At the PET-MAD-S 1.6 (machine-learned potential) level, the neutral Ge self-interstitial (Geᵢ) in Sn₅GeSi₄ in Cm (30-atom supercell, referenced to the pure elements) shows an energy of formation of 2.66 eV.
At the BEEF-vdW level, the (100) surface of BaAl2Te4 in P4/nbm (4.2 Å film) shows a calculated direct gap E_g,dir of 2.000 eV.
According to PET-OMat-S (machine-learned potential), TiVRuSi₂ (titanium vanadium ruthenium silicide) in Pmc2₁ has a B_0 of 175 GPa.
At the TM level, the (10-10) surface of MoCr2 in P63/mmc (8.2 Å film) shows an average DOS within approximately ±0.2 eV of the Fermi level of 1.258 states/eV per atom.